amorphous TiO2 with 4.1×10¹⁴ OH/cm², reaction O-H* + HfCp(OMe)3 → O-Hf(C5H5)(OMe)2* + MeOH (HfCp(OMe)3 = (cyclopentadienyl)trimethoxohafnium), 1.46 nm² supercell | r2SCAN+rVV10 (remark: one patch of a glass that a learned potential made) | Bader charge of the reacting H atom at the transition state 0.63 e | Bader charge of the reacting Hf atom at the transition state 2.58 e